Calculated properties

When Ba4Sr3Zn (P4/mmm) is calculated with DFT-r2SCAN, the magnetization is 0.009 T and the spin polarization at EF is -1 %.

When HfPu₂Rb₃Te₆ (#12) is calculated with r2SCAN+rVV10, the magnetization is 0.29 T and the spin polarization at EF is 100 %.

When In₃Ti₁₂Ge (#47) is calculated with DFT-r2SCAN, the magnetization is 0.041 T and the spin polarization at EF is 14 %.

When WMg₂AgO₆ (#1) is calculated with DFT-r2SCAN, the magnetization is 0.10 T.

When SnRh₂Sc (#225) is calculated with DFT-r2SCAN, the magnetization is 0.13 T and the spin polarization at EF is 21 %.

We ran r2SCAN+U on Li₅CuP₃O₁₁ (#2) and found that its magnetization is 0.053 T.

We ran r2SCAN+U on VPuLiF₆ (#163) and found that its magnetization is 0.77 T.

We ran DFT-r2SCAN on NpCu₂Sb₂O₄Se₂ (#12) and found that its magnetization is 0.19 T.

We ran r2SCAN+rVV10 on EuNaK₂Cl₆ (#166) and found that its magnetization is 0.23 T.

When CeB₄O₈H₂Cl (#9) is calculated with r2SCAN+U, the magnetization is 0.068 T.

When K₅C₃N₆ (#229) is calculated with DFT-r2SCAN, the magnetization is 0.046 T and the spin polarization at EF is -100 %.

We ran r2SCAN+rVV10 on Cs2PaCl6 (Fm-3m) and found that its magnetization is 0.040 T.

When Mn₃V₂Ge₂ (#160) is calculated with DFT-r2SCAN, the magnetization is 0.66 T and the spin polarization at EF is -19 %.

We ran DFT-r2SCAN on Mg₂Na₂IO₆ (#12) and found that its magnetization is 0.086 T and its spin polarization at EF is 48 %.

We ran DFT-r2SCAN on Fe₄MnSc (#216) and found that its magnetization is 1.80 T and its spin polarization at EF is -74 %.

We ran r2SCAN+U on NiCo2RhO6 (R3) and found that its magnetization is 0.36 T and its spin polarization at EF is 100 %.

We ran DFT-r2SCAN on Ce (#63) and found that its magnetization is 0.063 T and its spin polarization at EF is 11 %.

When CoFeAcB₂ (#119) is calculated with DFT-r2SCAN, the magnetization is 0.036 T and the spin polarization at EF is -20 %.

We ran DFT-r2SCAN on Ir₃Rh₁₂Cr (#123) and found that its magnetization is 0.089 T and its spin polarization at EF is 5 %.

We ran r2SCAN+U on MgCr₂O₁₀P₂ (#1) and found that its magnetization is 0.28 T.

We ran DFT-r2SCAN on Pt₂La₅Sb (#140) and found that its magnetization is 0.026 T and its spin polarization at EF is 6 %.

When VTl₃Na₃Cl₈ (#166) is calculated with r2SCAN+U+rVV10, the magnetization is 0.086 T.

When NiCo₅ (#12) is calculated with DFT-r2SCAN, the magnetization is 1.80 T and the spin polarization at EF is -69 %.

We ran r2SCAN+U on Cs₂Pu₃O₁₄Se₂ (#2) and found that its magnetization is 0.17 T.